Simulation summary

According to r2SCAN+rVV10, one CO2 molecule in As₂Se₃ (amorphous) (most stable site in a single supercell, center 2.37 Å from the nearest unperturbed host atom, shortest guest–host distance d(O–As) = 2.97 Å, static) (remark: a learned potential made the glass) has a 7th largest harmonic wavenumber of the guest species with the host immobilized of 120 1/cm, a 8th largest harmonic wavenumber of the guest species with the host immobilized of 100 1/cm and a 9th largest harmonic wavenumber of the guest species with the host immobilized of 70 1/cm.
At the r2SCAN+rVV10 level, one NH3 molecule in TiSi₂O₆ (amorphous) (at one cell's bottleneck, in a ring of 3 Ti, 6 Si and 9 O atoms, centred 2.25 Å from the nearest atom of the undisturbed glass, closest contact H to O 1.79 Å, at the transition state) (remark: a learned potential made the glass; bonds of the glass change; counted from a lower form of the glass; a lower path may be missing) shows a largest harmonic wavenumber of the guest species with the host immobilized of 3630 1/cm, a guest harm. vib. freq. (2nd highest, glass fixed) of 3590 1/cm, a 3rd largest harmonic wavenumber of the guest species with the host immobilized of 3480 1/cm, a 4th largest harmonic wavenumber of the guest species with the host immobilized of 1670 1/cm, a 5th largest harmonic wavenumber of the guest species with the host immobilized of 1610 1/cm and a 6th largest harmonic wavenumber of the guest species with the host immobilized of 1070 1/cm.